According to optB88-vdW, a neutral Si-on-W antisite in orthorhombic MoSi<sub>6</sub>W<sub>2</sub> (Fmmm, orthorhombic) (27-atom cell, from the pure elements) (remark: doubtful: it includes the strain energy of another functional's geometry) has a ΔE<sub>f</sub> of 4.79 eV. According to vdW-DF-cx, rhombohedral BiLi<sub>2</sub>NbO<sub>6</sub> (R-3, rhombohedral) (remark: doubtful: it includes the strain energy of another functional's geometry) has a formation enthalpy of -1.92 eV/atom. At the RPBE level, Sb on the Bi site (site 3 of 4) in trigonal Bi<sub>2</sub>Te (P-3m1, trigonal) (1 in 24) (remark: doubtful) shows a mean density of states in a window of roughly ±0.4 eV centred on E<sub>F</sub> of 0.523 states/eV per atom. According to PBEsol, InGa2AlO6 (Cm) has a formation enthalpy of -2.11 eV/atom. According to PBE0@PBE, a free-standing 2D crystal of monoclinic BiSbTe<sub>3</sub> (P2<sub>1</sub>/m, monoclinic) (1 layer) has a calculated direct gap E<sub>g</sub>,dir of 2.019 eV. According to PBEsol, Zn on the Pt site (site 1 of 2) in orthorhombic Fe<sub>3</sub>Ni<sub>5</sub>Pt<sub>4</sub> (Pmmm, orthorhombic) (12.5% Zn) has a mean density of states in a window of roughly ±0.4 eV centred on E<sub>F</sub> of 0.950 states/eV per atom, a spin polarization ratio near the Fermi energy of -54.89 %, a net spin magnetisation per cell of 27.1 Bohr magnetons and a maximum local spin moment of 3.026 Bohr magnetons. According to r²SCAN, the (001) facet of β-Ga<sub>2</sub>O<sub>3</sub> (5.6 Å film) (remark: doubtful: it includes the strain energy of another functional's geometry) has a surface energy γ of 0.90 J/m². According to PBE+D3, a free-standing 2D crystal of 2H ε-GaSe (4 layers) has an electron affinity of 4.16 eV. When GaSe (phase not stated) is measured, the electron affinity is 3.35 eV. At the r²SCAN level, the (11-20) surface of HfNb2VC4 (R3m) (7.9 Å film) shows an E<sub>vac</sub> − E<sub>F</sub> of 3.69 eV. At the MACE-MPA-0+D3(BJ) (machine-learned potential) level, the (110) facet of tetragonal CaLi<sub>4</sub>N<sub>2</sub> (I4<sub>1</sub>/amd, tetragonal) (4.0 Å film) shows a surface energy γ of 1.89 J/m². At the LDA+SOC level, a free-standing 2D crystal of hexagonal SSeSn (P6<sub>3</sub>mc, hexagonal) (2 layers) shows a calculated direct gap E<sub>g</sub>,dir of 0.957 eV. At the PBEsol+D3 level, the (11-20) facet of CuPt-ordered In<sub>0.5</sub>Ga<sub>0.5</sub>As (R3m, rhombohedral) (6.2 Å film) shows an ionization potential (IP) of 4.97 eV. At the SevenNet-0 (machine-learned potential) level, a neutral Si-site vacancy (next to 9 Si, 3 Ti and 2 Zr) in orthorhombic ordered Zr<sub>0.5</sub>Ti<sub>0.5</sub>Si<sub>2</sub> (F222, orthorhombic) (36-atom cell, from the pure elements) shows a ΔE<sub>f</sub> of 1.28 eV. According to SevenNet-0 (machine-learned potential), a neutral Si-site vacancy in tetragonal CSi (I-4m2, tetragonal) (under +1% of biaxial strain in the (001) plane, 32-atom cell, Si-rich) has a ΔE<sub>f</sub> of 7.76 eV. According to PET-OMat-S (machine-learned potential), orthorhombic HfNZr (Pmn2<sub>1</sub>, orthorhombic) has a frequency of the lowest Γ-point optical mode (negative values denote imaginary frequencies) of 53.85 cm-1. According to PET-OMat-S+D3(BJ) (machine-learned potential), a sheet of ZrSnN2Cl2 (C2/m) (2 layers) has a cleavage energy E<sub>cl</sub> of 0.24 J/m². According to PBEsol, the (010) surface of MoP2 (Cmc21) (16.7 Å film) has an E<sub>vac</sub> − E<sub>F</sub> of 4.84 eV. According to PBE, Hf2AsO2Cl (P21) has a directional harmonic mean hole mass ⟨1/m<sub>h</sub>*⟩⁻¹ of 0.638 m₀. At the PBE level, cubic Al<sub>3</sub>BSb<sub>4</sub> (P-43m, cubic) shows an atomic volume of 27.0 A^3/atom. According to SevenNet-0 (machine-learned potential), a neutral Sn interstitial in NbSnS4 (P2/m) (24-atom cell, from the pure elements) (remark: doubtful: it includes the strain energy of another functional's geometry) has a ΔE<sub>f</sub> of 0.73 eV. At the LDA level, monoclinic AsGa<sub>3</sub>In<sub>3</sub>Sb<sub>5</sub> (Cm, monoclinic) shows a formation enthalpy of -0.14 eV/atom. At the PBE level, a free-standing 2D crystal of ordered Sc<sub>2</sub>Se<sub>0.5</sub>S<sub>2.5</sub> (remark: doubtful) shows an ionization potential (IP) of 6.50 eV. At the PBEsol level, WVO4 (Cmmm) (remark: not the ground state) shows a formation enthalpy of -2.22 eV/atom. At the PBEsol level, the (11-20) facet of rhombohedral Al<sub>3</sub>As<sub>3</sub>BiGa (R3m, rhombohedral) (8.3 Å film) shows an electron affinity of 4.17 eV. According to PBE0@PBE, the (110) facet of zincblende OZn (4.9 Å film) has an electron affinity of 3.93 eV. When OZn (P63mc) is measured, the electron affinity is 4.35 eV (approximate). According to PBEsol, orthorhombic ordered Al<sub>0.75</sub>Ga<sub>0.25</sub>Sb<sub>0.5</sub>As<sub>0.5</sub> (Cmm2, orthorhombic) has a formation enthalpy of -0.22 eV/atom. At the LDA level, a free-standing 2D crystal of tetragonal CuO<sub>2</sub>Sn (P4mm, tetragonal) (3 layers) shows a cleavage energy E<sub>cl</sub> of 0.25 J/m². At the PBEsol level, Ge substituting for Si (site 2 of 2) in Pd2Si (P31m) (1 in 9) shows a unit-cell parameter a of 6.473 Å, a c-axis lattice parameter of 3.473 Å, a mean distance between the dopant and its 9 nearest neighbours of 2.511 Å and a volume change per atom of 0.810 %. According to PET-OMat-S+D3(BJ) (machine-learned potential), monoclinic BiSb<sub>3</sub>Se<sub>2</sub>Te<sub>4</sub> (Pm, monoclinic) (remark: without LO-TO splitting) has a maximum zone-center phonon frequency (no LO-TO splitting) of 167 cm-1. According to rSCAN, a neutral P vacancy (next to 4 Al) in InAlP2 (P-4m2) (32-atom cell) (remark: doubtful) has a net spin magnetisation per cell of 1 Bohr magnetons. According to PBE, Bi on the Ge site in orthorhombic GeHfO<sub>4</sub> (Cmmm, orthorhombic) (1 in 4) has a unit-cell parameter a of 6.733 Å, a unit cell dimension b of 6.757 Å, a c-axis lattice parameter of 3.150 Å, a mean distance between the dopant and its 6 nearest neighbours of 2.224 Å and a volume change per atom of 6.032 %. At the MACE-MPA-0 (machine-learned potential) level, rhombohedral FeNi<sub>2</sub>Pt<sub>2</sub> (R-3m, rhombohedral) shows a Voigt–Reuss–Hill shear modulus of 65.34 GPa, an isotropic Young's modulus in the Voigt–Reuss–Hill (VRH) scheme of 178.1 GPa, an elastic modulus C<sub>11</sub> of 331.7 GPa, an elastic modulus C<sub>12</sub> of 167.9 GPa, an elastic modulus C<sub>13</sub> of 157.7 GPa and an elastic modulus C<sub>33</sub> of 316.9 GPa.